Simulation summary

According to LDA, ordered Mg0.25Zn0.75O (P3m1) has an electron effective mass m* of 0.20 m0.
According to r²SCAN, ordered Ba0.5Sr0.5HfO3 (R3m) (remark: doubtful) has an electron effective mass m* of 0.49 m0.
According to GGA-PBE, PbSrSn2O6 (Pmm2) has an electron effective mass m* of 0.23 m0.
According to LDA, rutile TiO2 (sheared by +0.75% between the [100] and [001] axes) (remark: doubtful) has an electron effective mass m* of 0.77 m0. In the lab, unstrained TiO2 (anatase, I41/amd) shows an electron mass of 1 m_e (approximate).
At the GGA-PBEsol level, CsCu2Br3 (Cmcm) (with the lattice vectors of CsCu2Cl3) shows an electron effective mass m* of 0.31 m0.
According to r²SCAN, K2As4S7 (C2/c) has an electron effective mass m* of 1.73 m0.
At the GGA-PBE level, Pb4SnSeTe4 (Imm2) (ε = +2.4% along [001], all other strain components zero) shows an electron effective mass m* of 0.15 m0.
According to RPBE, ordered Sn0.5Si0.5C (P3m1) (-2.4% (0001) biaxial strain) has an electron effective mass m* of 0.50 m0.